DFT results

[HSE06 with a spin-orbit shift] Bi2Te3 on Sb2Te2Se (remark: unreliable, as it has next to no gap): calculated Eg(Sb2Te2Se) = 0.762 eV, calculated Eg(Bi2Te3) = 0.439 eV
[HSE06 with a spin-orbit shift] GaSe/BiTeBr van der Waals heterostructure: calculated Eg(BiTeBr) = 1.226 eV, calculated Eg(GaSe) = 2.983 eV